Simulation summary

beta-gallium oxide, Mg substituting for Ga neighboring Al substituting for Ga (Mg_Ga–Al_Ga), charge 0, spin 1/2, on the Ga site with 6 O at a mean 2.00 Å and the Ga site with 6 O at a mean 2.00 Å, about C1 symmetry, nucleus: O with 2 Ga at 1.86 Å and 1 Al at 1.88 Å, 2.65 Å from the atom with the most spin / r2SCAN on HSE06 geometries / nuclear quadrupole coupling constant of ¹⁷O: 5.28 MHz / integrated spin magnetization in the atom's Voronoi volume: 0.070 electrons
monoclinic hafnium oxide, Ti substituting for Hf neighboring Si substituting for Hf (Ti_Hf–Si_Hf), charge +1, spin 1/2, about C1 symmetry, nucleus: O with 3 Hf at 2.07 to 2.18 Å and 1 O at 2.16 Å, 2.16 Å from the atom with the most spin / r2SCAN on HSE06 geometries (remark: a lower, rearranged state exists) / nuclear quadrupole coupling constant of ¹⁷O: -6.39 MHz / integrated spin magnetization in the atom's Voronoi volume: 0.459 electrons
HZO (Pc), Y substituting for Hf neighboring Sc substituting for Hf (Y_Hf–Sc_Hf), polar orthorhombic phase, Hf and Zr in alternate (001) planes, charge -1, spin 1/2, about C1 symmetry, nucleus: O with 2 Hf at 2.05 to 2.13 Å and 1 Zr at 2.17 Å, 4.96 Å from the atom with the most spin / r2SCAN on HSE06 geometries (remark: this charge is never the stable one) / nuclear quadrupole coupling constant of ¹⁷O: 0.93 MHz / integrated spin magnetization in the atom's Voronoi volume: 0.038 electrons
α-alumina (R-3c), N substituting for O neighboring Mg substituting for Al (N_O–Mg_Al), charge -1, spin 1/2, about C1 symmetry, nucleus: O with 4 Al at 1.85 to 1.98 Å, 2.63 Å from the atom with the most spin / r2SCAN on HSE06 geometries / nuclear quadrupole coupling constant of ¹⁷O: 2.26 MHz / integrated spin magnetization in the atom's Voronoi volume: 0.035 electrons
hafnium silicate (I41/amd), vacancy on the O sublattice neighboring Y substituting for Hf (V_O–Y_Hf), charge 0, spin 1/2, about Cs symmetry, nucleus: O with 1 Si at 1.63 Å and 2 Hf at 2.11 to 2.31 Å, 3.29 Å from the atom with the most spin, mean of 2 alike / PBEsol on HSE06 geometries (remark: this charge is never the stable one; the sign means little, as η is near 1) / nuclear quadrupole coupling constant of ¹⁷O: -2.72 MHz
cubic yttrium oxide (Ia-3), Al substituting for Y neighboring Al substituting for Y (Al_Y–Al_Y), charge +1, spin 1/2, on the Y site with 6 O at a mean 2.28 Å and the Y site with 6 O at a mean 2.28 Å, about C1 symmetry, nucleus: O with 1 Al at 1.82 Å and 2 Y at 2.33 to 2.35 Å, 2.84 Å from the atom with the most spin / r2SCAN on HSE06 geometries (remark: a lower, rearranged state exists) / nuclear quadrupole coupling constant of ¹⁷O: -2.02 MHz / integrated spin magnetization in the atom's Voronoi volume: 0.106 electrons
rutile TiO2 (P42/mnm), Mo on Ti's site, charge 0, spin 1, about C2h symmetry, nucleus: O with 2 Ti at 1.96 to 2.00 Å and 1 Mo at 1.97 Å, 1.97 Å from the atom with the most spin, mean of 2 alike / r2SCAN on HSE06 geometries / nuclear quadrupole coupling constant of ¹⁷O: -1.09 MHz / integrated spin magnetization in the atom's Voronoi volume: 0.030 electrons
4H-SiC (P63mc), O on C's site next to Si on C's site, 4H polytype, charge +1, spin 1/2, on the hexagonal site of C and the quasi-cubic site of C, about Cs symmetry, nucleus: O with 3 Si at 1.78 to 1.81 Å, part of the defect, 2.7 Å from the atom with the most spin / r2SCAN on HSE06 geometries (remark: this charge is never the stable one) / nuclear quadrupole coupling constant of ¹⁷O: 6.45 MHz / integrated spin magnetization in the atom's Voronoi volume: 0.102 electrons
monoclinic zirconia, Pd substituting for Zr (Pd_Zr), charge +2, spin 1, about C1 symmetry, nucleus: O with 3 Zr at 2.03 to 2.22 Å, 2.72 Å from the atom with the most spin / r2SCAN on HSE06 geometries (remark: a lower, rearranged state exists) / nuclear quadrupole coupling constant of ¹⁷O: -1.62 MHz / integrated spin magnetization in the atom's Voronoi volume: 0.081 electrons
zirconium silicate (I41/amd), H in an interstitial position neighboring a vacancy on the O sublattice (H_i–V_O), charge -2, spin 1/2, about C1 symmetry, nucleus: O with 1 Si at 1.72 Å and 2 Zr at 2.11 to 2.23 Å, 3.81 Å from the atom with the most spin / r2SCAN on HSE06 geometries (remark: the sign means little, as η is near 1) / nuclear quadrupole coupling constant of ¹⁷O: -2.57 MHz
IGZO (InGaZnO4) (P2/m, No. 10), substitutional Tc on the Ga site, Ga and Zn ordered in rows, charge 0, spin 2, about Cs symmetry, nucleus: O with 2 Zn at 1.94 to 1.95 Å, 1 Ga at 2.02 Å and 1 Tc at 2.20 Å, 2.2 Å from the atom with the most spin / r2SCAN on HSE06 geometries / nuclear quadrupole coupling constant of ¹⁷O: 0.52 MHz / integrated spin magnetization in the atom's Voronoi volume: 0.161 electrons
B4 zinc oxide, Ni substituting for Zn (Ni_Zn), charge 0, spin 1, about Cs symmetry, nucleus: O with 3 Zn at 1.96 to 1.97 Å and 1 Ni at 1.99 Å, 1.99 Å from the atom with the most spin / DD-PBE0 on HSE06 geometries / nuclear quadrupole coupling constant of ¹⁷O: 1.19 MHz / integrated spin magnetization in the atom's Voronoi volume: 0.033 electrons
tetragonal strontium titanate, F substituting for O neighboring Al substituting for Ti (F_O–Al_Ti), charge +1, spin 1/2, on the O site with 4 Sr and 2 Ti at a mean 2.49 Å, about C1 symmetry, nucleus: O with 1 Al at 1.88 Å, 1 Ti at 1.90 Å and 3 Sr at 2.75 to 2.80 Å, 2.71 Å from the atom with the most spin / r2SCAN on HSE06 geometries (remark: some of the distortion may be the host's own) / nuclear quadrupole coupling constant of ¹⁷O: -1.15 MHz / integrated spin magnetization in the atom's Voronoi volume: 0.024 electrons
rock-salt magnesium oxide, vacancy on the Mg sublattice neighboring Ti substituting for Mg (V_Mg–Ti_Mg), charge -2, spin 1, about C2v symmetry, nucleus: O with 6 Mg at 2.10 to 2.12 Å, 4.76 Å from the atom with the most spin, mean of 4 alike / r2SCAN on HSE06 geometries / nuclear quadrupole coupling constant of ¹⁷O: 0.08 MHz / integrated spin magnetization in the atom's Voronoi volume: 0.001 electrons